Simulation summary

[r2SCAN ΔSCF on HSE06 geometries] Si3N4/GaN (polar faces), Si atom (bonded to 3 N at 1.71 to 1.79 Å; 1.6 Å from the defect's centre; 4.4 Å into the amorphous Si3N4 from the interface at the Ga face (0001) of GaN) at an N vacancy (charge +1; 3.4 Å into the amorphous Si3N4 from the interface at the Ga face (0001) of GaN) in a stack (remark: atoms' shifts narrowly missed their lab check; one small model of the interface; the frozen core made Si's shifts 12% too large in test molecules): ΔBE(Si 2p) vs. the interior mean of defect-free amorphous Si3N4 = 0.08 eV
[r2SCAN] amorphous Ga-Zn oxide (Ga:Zn = 2:1), O atom (bonded to 2 Ga and 1 Zn; 1.87 Å from the defect) at interstitial H (charge -1; as a hydroxyl; nearest metals Ga at 2.4 Å, Zn at 2.5 Å, Zn at 2.6 Å, Zn at 2.6 Å and Ga at 2.7 Å) (remark: such values missed their lab check; a learned potential made the glass; metals trap two of the electrons; includes a lasting rearrangement of the glass): ¹⁷O quadrupolar coupling constant C_Q = 5.14 MHz, asymmetry parameter η of the electric field gradient tensor = 0.20